First-principles data

β-ZrF<sub>4</sub> (100) surface, ligand transfer F* + SiHCl(CH3)2 → H* + SiFCl(CH3)2, which hands H to a top Zr atom (originally bonded to 6 F), 1.54 nm² cell by r2SCAN+rVV10 -> change in zero-point energy from the adsorbed state to the transition state 0.01 eV, ZPE correction to E<sub>TS</sub> (referenced to separated reactants) 0.05 eV, ZPE contribution to the adsorption energy of the unreacted adsorbed state 0.04 eV, zero-point vibrational energy correction to the overall reaction energy, separated reactants to separated products -0.03 eV